First-principles data

rev-vdW-DF2//r2SCAN+rVV10 run on Cl-covered Si(001)-2×1, neutral Pb atom on Si's site, surface cell area 2.36 nm² (remark: r2SCAN+rVV10 missed its lab check) finished: energy of the atom in the outermost layer relative to the ninth layer = -0.12 eV, segregation energy to the 2nd atomic layer from the 9th (negative = energetically favored) = -0.23 eV, energy of the atom in the third layer between the dimer rows relative to the ninth layer = -0.25 eV, segregation energy from the ninth to the third atomic layer (under a dimer row), negative if favourable = -0.01 eV, energy change on moving the atom from the ninth to the fourth layer, between dimer rows = -0.23 eV, energy of the atom in the fourth layer under a dimer row relative to the ninth layer = 0.14 eV